crystal  space group  system  theory  ¹⁷O NQCC [MHz]  Voronoi spin population of the atom [electrons]
monoclinic HfO2  P21/c  F on O's site next to Y on Hf's site, charge +1, spin 1/2, on the O site with 3 Hf at a mean 2.08 Å, about C1 symmetry, nucleus: O with 2 Hf at 2.13 to 2.15 Å and 1 Y at 2.40 Å, with the most spin  r2SCAN on HSE06 geometries  -10.8  0.616